Simulation summary

With r2SCAN meta-GGA, we obtain for Ba2Ag3AlSn4 (P-4m2) a worst-axis resistivity scaling figure of merit ρ_0 × λ of 54.8 ×10⁻¹⁶ Ω m².

Calculations on KInThBr6 (P-31c) with r2SCAN+rVV10 yield an average Bader charge of K of 0.86 e, an average Bader charge of In of 0.76 e, an average Bader charge of Th of 2.45 e and an average Bader charge of Br of -0.68 e.